Simulation summary

Calculations on an O atom (bonded to 1 In and 2 Ga; 2.99 Å from the defect) at interstitial H (charge +1; as a hydroxyl; nearest metals Ga at 2.4 Å, Zn at 2.6 Å, Ga at 3.2 Å, In at 3.2 Å and Ga at 3.4 Å) in amorphous InGaZnO4 of low density (4.75 g/cm³) with LAK on r2SCAN geometries (remark: such values missed their lab check; a learned potential made the glass; includes a lasting rearrangement of the glass) yield a ¹⁷O C_Q of 3.26 MHz.